DFT results

- gaseous Al(SiCl3)Cl2, name: dichloro(trichlorosilyl)aluminium: B2GP-PLYP-D3(BJ)//ωB97X-D3(BJ) (remark: not checked against measurements) vertical IE 10.39 eV, adiabatic IE with rearrangement upon ionization 9.15 eV, vertical electron affinity 0.74 eV, EA_adiab 1.79 eV, vertical detachment energy of the anion 2.87 eV